According to PET-OMAD-S (machine-learned potential), V(Ta)⁰ (site 2 of 4) in monoclinic Ta5NbN6 (space group Cm, #8) (24-atom supercell, referenced to the pure elements) has a formation energy E_f of 4.18 eV.

According to DFT (PBEsol), a film, in (11-20) orientation, of Ta2BP (with a thickness of about 8 Å, orientation given in the ordered crystal's own axes) has a density of states N(E) averaged over approximately EF ± 0.2 eV of 0.562 states/eV per atom.